bare Si(100), with buckled dimers (p(2×2)), band of the antisymmetric N-C stretch of CH3 bonded to N (the highest in wavenumber of 3 such; one mode per cell) at the reacting site after the step HfCp(NMe2)3 → Hf(C5H5)(NMe2)2* + NMe2*, 1.2 nm² cell by rev-vdW-DF2 (remark: the product may have lower forms) -> mean length of the stretching bonds 1.456 Å
cadmoselite (CdSe), K-on-Cd substitution by r²SCAN+rVV10 with HSE06 band edges + a polaron self-interaction correction (remark: this method missed its lab check on levels) -> zero phonon line (electron capture at charge 0) 1.06 eV, relaxation energy (electron capture at charge 0) 0.28 eV, mean phonon energy (electron capture at charge 0) 16 meV, lower bound on the Huang Rhys factor (electron capture at charge 0) 17.1, classical barrier to nonradiative capture (electron capture at charge 0) 0.56 eV, emission width at 300 K (electron capture at charge 0) 0.29 eV
Si0.5Ge0.5(100), with OH on each dimer's Si and H on its Ge, on alternate sides of the row, etch step (*Ge)2(*GeH)Si(OH) + HF(g) + H2O(g) → (*Ge)2SiF(OH) + *GeH2 + H2O(g) (HF breaking the Si-Ge dimer bond, with H2O as the proton's relay), at the Si that starts bonded to O at 1.66, Ge at 2.39, Ge at 2.39 and Ge at 2.46 Å, whose 2.46 Å bond breaks, 1.22 nm² cell by RPBE//r²SCAN+rVV10 (remark: not checked against measurements; one random arrangement of the alloy) -> co-adsorption energy of both molecules before reaction (negative if bound) -0.64 eV, reaction energy (from the separated reactants to the separated products) -0.79 eV, reaction energy (from the separated reactants to the separated products, at the best site found) -0.85 eV, reaction energy (from the separated reactants to the adsorbed products, before desorption) -0.83 eV, desorption energy of the gaseous product 0.04 eV
clean m-ZrO₂(1̄11), reaction Zr* + 4 CH3SH(g) → Zr vacancy holding 4 H + Zr(SCH3)4(g) at a top Zr atom (originally bonded to 6 O), 1.33 nm² supercell by ωB97M-V//r²SCAN+rVV10 (remark: r2SCAN+rVV10 missed its lab check on which materials etch) -> overall reaction energy per atom removed 1.51 eV
InP(110) surface carrying 5.4 adsorbed bromine atoms per nm², with no adsorbates beforehand, removal of one surface atom as InBr3(g), 1.47 nm² supercell by RPBE//r²SCAN+rVV10 (remark: not checked against measurements; a rebuilt layer, which a real surface needn't reach; an upper bound) -> removal energy (at the easiest site found, with any ligands taken from the surface) 1.42 eV
In on the As site near the interface of HfO₂ on In-terminated InAs(001), 8.2 Å deep in InAs, measured from interface 1 (upper cation-terminated (001) face of InAs against HfO₂), 4 In neighbours by HSE (remark: one site in one model) -> net spin moment (charge state +1) 1 μB, length of the In atom's shortest bond, to In (charge state +1) 2.755 Å, intrinsic atomic orbital (IAO) charge of the In atom (charge state +1) -0.02 e, largest Hirshfeld spin of one atom, on In (charge state +1) 0.26 μB
isolated Ti adatom on Ni(111) under 1.5% biaxial tensile strain by RPBE (remark: not checked against measurements) -> hopping diffusion barrier in the easiest direction 0.128 eV
gaseous MoMe5, name: pentamethylmolybdenum by G0W0@ωB97X-D3(BJ)//ωB97X-D3(BJ) (remark: not checked against measurements) -> binding energy of occupied level 7 (counted from the highest, with levels of like energy grouped) 13.1 eV, binding energy of occupied level 8 (counted from the highest, with levels of like energy grouped) 13.5 eV, binding energy of occupied level 9 (counted from the highest, with levels of like energy grouped) 14.3 eV, binding energy of occupied level 10 (counted from the highest, with levels of like energy grouped) 14.8 eV, binding energy of occupied level 11 (counted from the highest, with levels of like energy grouped) 21.1 eV, binding energy of occupied level 12 (counted from the highest, with levels of like energy grouped) 21.3 eV
the aqueous cleavage of the Ge-O bond of Ge(OGeH3)2(OH)-OGeH3 (a cluster model of GeO2) by HF with H3O⁺, 3 further explicit waters, etchant at 1 mol/L, its parts already together, associative path by LC-ωPBE-D3(BJ)/SMD//B3LYP-D4 (remark: this method missed its lab check; the change with temperature is unreliable) -> log10 of the Eyring rate per bond in s⁻¹ (80 °C, 1 mol/L of preassociated etchant) 5.6
Si–O bond cleavage in SiF₃-OSi(OH)₃ (a cluster model of SiO₂) by OH⁻ in aqueous solution, microsolvated by 6 extra waters, 1 mol/L etchant, associative route by ωB97M-V/C-PCM//B3LYP-D4 (remark: this method missed its lab check) -> Gibbs energy of the reactant complex relative to the separated reactants (25 °C) -23.6 kJ/mol, Gibbs energy of the first transition state relative to the separated reactants (Si-O forms, 25 °C) -25.9 kJ/mol, Gibbs energy of the first intermediate relative to the separated reactants (adduct, 25 °C) -39.0 kJ/mol, Gibbs energy of the second transition state relative to the separated reactants (2 H transfers, 25 °C) -35.0 kJ/mol, Gibbs energy of the second intermediate relative to the separated reactants (adduct, 25 °C) -87.9 kJ/mol, Gibbs energy of the third transition state relative to the separated reactants (Si-O forms, 25 °C) -60.9 kJ/mol
hydroxylated, reconstructed tetragonal SrTiO₃(001) with a SrO termination, twofold Sr-bridging OH and lattice OH, after adsorbing 1.7 HCl per nm², 1.21 nm² supercell by r²SCAN+rVV10 (remark: a rebuilt layer, which a real surface needn't reach) -> number of broken back bonds in the cell 2
the aqueous cleavage of the Ge-Si bond of Ge(OH)F2-SiH3 (a cluster model of SiGe) by water, 3 further explicit waters, in pure water, associative path by ωB97M-V/SMD//B3LYP-D4 (remark: this method missed its lab check) -> electronic energy of the reactant complex relative to the separated reactants -37.5 kJ/mol, electronic energy of the first transition state relative to the separated reactants (Ge-O forms and H transfer) -2.6 kJ/mol, electronic energy of the intermediate relative to the separated reactants (adduct) -35.8 kJ/mol, electronic energy of the second transition state relative to the separated reactants (Ge-Si breaks and H transfer) 148.2 kJ/mol, electronic energy of the product complex relative to the separated reactants -42.2 kJ/mol
CCHCHCHC adsorbed on the Al/Ru-terminated RuAl(110) surface by optB88-vdW//rev-vdW-DF2 (remark: the same calculation in rev-vdW-DF2 missed its lab check) -> formation energy (against CH4(g) and H2(g)) 4.67 eV
bare W(110), band of the umbrella of CH3 bonded to C (mixed with the scissor of CH2 bonded to C and Ru; C-C stretch of CH2 bonded to C and Ru; the lower in wavenumber of 2 such; one mode per cell) at the reacting site after the step Ru(dmbd)(CO)3 → Ru(dmbd)(CO)2* + CO* (dmbd = 2,3-dimethylbutadiene), 1.1 nm² cell by GGA-PBEsol (remark: such values missed their lab check in r2SCAN+rVV10; the product may have lower forms) -> harmonic wavenumber 1303 cm-1
single adatom of Co on Mo(110) with one quarter of its top-layer sites taken by Sb by transition-state theory on r²SCAN+rVV10 (remark: not checked against measurements; the adatom is metastable, as it's lower once it enters or rearranges the surface; functionals disagree on its spin; the added element's arrangement is assumed) -> rate per path of hopping in the easiest direction (25 °C) 0.025 s⁻¹, rate per path of hopping in the easiest direction (100 °C) 16 s⁻¹, rate per path of hopping in the easiest direction (250 °C) 25000 s⁻¹, rate per path of hopping in the easiest direction (400 °C) 1.5e+06 s⁻¹
interstitial Ge in Si-rich a-SiN:H (13 at.% H), charge state 0, averaged over cells by DD-PBE0 on r²SCAN geometries (remark: not checked against measurements; the glass is a bond-switching model) -> barrier to migrate 10 Å from its lowest site 3.44 eV
gaseous MoCp2Me2, name: bis(cyclopentadienyl)dimethylmolybdenum by binary-encounter-Bethe (BEB) theory on G0W0 levels//ωB97X-D3(BJ) (remark: not checked against measurements) -> electron-impact ionization rate coefficient (Maxwellian electrons, kT = 2 eV) 2.9e-15 m³/s, electron-impact ionization rate coefficient (Maxwellian electrons, kT = 3 eV) 1.5e-14 m³/s, electron-impact ionization rate coefficient (Maxwellian electrons, kT = 5 eV) 7.4e-14 m³/s, electron-impact ionization rate coefficient (Maxwellian electrons, kT = 10 eV) 3.2e-13 m³/s
AlN(101̄0) surface with one NH₂ bonded to each topmost Al atom and one H to each topmost N atom, reaction N-AlMe(OiPr)* + NH2 → N-Al(OiPr)(CH2)* + NH3 (hydrogen abstraction by a radical; following N-H* + AlMe2(OiPr) → N-AlMe(OiPr)* + CH4; the grafted Al is bonded to one N and one NH2 of the surface), cell area 0.93 nm² by r²SCAN+rVV10 (remark: not checked against measurements) -> adsorption energy before reaction (negative if bound) -0.42 eV
gas-phase ligand metathesis of allyldicarbonyl(cyclopentadienyl)molybdenum with AlH(CH₃)₂ giving dicarbonyl(cyclopentadienyl)hydridomolybdenum and Al(CH₂CHCH₂)(CH₃)₂ by ωB97X-D3(BJ) -> Mo-H distance (new bond in the first product) 1.67 Å, Mo-H Mayer bond order (new bond in the first product) 0.80, Hirshfeld charge on the Mo in the first product 0.36 e, Al-C distance (new bond in the second product) 2.00 Å, Al-C Mayer bond order (new bond in the second product) 1.48, Hirshfeld charge on the Al in the second product 0.49 e
MgO, C-on-O substitution, net spin moment: 1 μB for charge +3, 2 μB for charge +2, metastable defect configuration for charge +3 by HSE06 + one-dimensional multiphonon theory (remark: it has rearranged away from the named sites; one charge is never the lowest (negative U); one vibration describes it poorly; the repulsion is overstated; such values missed their lab check badly, and real capture can be far faster) -> direct multiphonon capture cross-section at 300 K (hole capture at charge +2) 6.4e-23 cm², direct multiphonon capture cross-section at 150 K (hole capture at charge +2) 1.1e-24 cm², direct multiphonon capture cross-section at 450 K (hole capture at charge +2) 4.6e-22 cm², direct multiphonon capture coefficient at 300 K (hole capture at charge +2) 5e-16 cm³/s, activation energy of the capture cross-section near 300 K (hole capture at charge +2) 0.14 eV
intermediate of the gas-phase addition Ta((CH3)3CN)(N(CH3)2)3 + BCl3 → Ta(BCl2NC(CH3)3)(N(CH3)2)3Cl, S = 0, new bonds formed and old bonds not yet broken by ωB97X-D3(BJ) -> entropy at 298 K and 1 bar relative to the separated reactants -205.4 J/(mol K), total Hirshfeld charge on the first reactant's atoms 0.29 e
cubic diamond (C), Mg substitutional paired with a Mg substitutional, charge -2, atom: Mg with 6 C at 1.94 to 2.29 Å and 1 Mg at 2.12 Å, part of the defect by HSE06 ΔSCF on r²SCAN geometries (remark: such values missed their lab check, which had only other elements; one k-point can split like atoms by about 0.3 eV; the frozen core may make Mg's shifts 10 to 20% too large) -> core-level Mg 2p binding-energy shift (relative to Mg on C's site at charge -2) 1.20 eV
hexagonal La₂O₃, F-on-O substitution paired with an O vacancy, charge -2, spin 3/2, on the O site with 6 La at a mean 2.73 Å and the O site with 4 La at a mean 2.39 Å, about Cs symmetry, nucleus: La with 6 O at 2.41 to 2.86 Å, 3.69 Å from the atom with the most spin by DD-PBE0 on HSE06 geometries (remark: hardly checked against measurements for such a metal; the ground state is unsure; the orbital term is left out, and may be large; the isotropic part lacks core polarization) -> isotropic ¹³⁹La hyperfine coupling a -19.3 MHz, axial ¹³⁹La hyperfine coupling b (A∥ = a + 2b) 0.71 MHz
gaseous C4F10, name: decafluorobutane by G0W0@ωB97X-D3(BJ)//ωB97X-D3(BJ) -> binding energy of occupied level 1 (counted from the highest, with levels of like energy grouped) 13.5 eV, binding energy of occupied level 2 (counted from the highest, with levels of like energy grouped) 15.1 eV, binding energy of occupied level 3 (counted from the highest, with levels of like energy grouped) 16.0 eV, binding energy of occupied level 4 (counted from the highest, with levels of like energy grouped) 16.2 eV, binding energy of occupied level 5 (counted from the highest, with levels of like energy grouped) 16.5 eV, binding energy of occupied level 6 (counted from the highest, with levels of like energy grouped) 17.0 eV